Simulation summary

## Ge(100)-(2×1) with two H per dimer, one on each dimer atom, reaction GeH4 → GeH3* + H*, 1.28 nm² supercell
HSE06-D3(BJ)//r²SCAN+rVV10 results
remark: r2SCAN+rVV10 missed its lab check on barriers
reaction barrier from the adsorbed state: 1.99 eV
transition-state energy relative to the separated reactants: 1.67 eV